DFT results

crystal; symmetry; system; method; result
monoclinic copper germanium sulfide; Cm; ruthenium-for-germanium substitution, 1 in 5; r2SCAN; density of states N(E) averaged over approximately EF ± 0.4 eV 0.175 states/eV per atom
rhombohedral Y₈As₃Te₄Se; R3̄m; neutral tellurium-site vacancy (site 2 of 2), 32-atom cell; r2SCAN+SOC; density of states N(E) averaged over approximately EF ± 0.4 eV 0.399 states/eV per atom
orthorhombic PdNbSi; Pnma; -; HSE06; density of states N(E) averaged over approximately EF ± 0.4 eV 0.426 states/eV per atom
monoclinic WTa₂Zr₂C₅; C2/m; -; HSE12s; density of states N(E) averaged over approximately EF ± 0.4 eV 0.227 states/eV per atom
orthorhombic WRuO₅; Pmma; -; MS0; density of states N(E) averaged over approximately EF ± 0.4 eV 0.188 states/eV per atom
tetragonal ditantalum silicide; I4/mcm; -; SOGGA11; density of states N(E) averaged over approximately EF ± 0.4 eV 0.601 states/eV per atom
hexagonal Sn₃NiIr₂Sc₃; P6̄2m; indium-for-tin substitution, 16.7% In; v2-sregTM; density of states N(E) averaged over approximately EF ± 0.4 eV 0.412 states/eV per atom
MgCu2-type Al₂Tm; -; -; HSE06; "density of states N(E) averaged over approximately EF ± 0.4 eV 1.309 states/eV per atom; spin polarization near the Fermi level -65.97 %; maximum local spin moment 1.611 Bohr magnetons"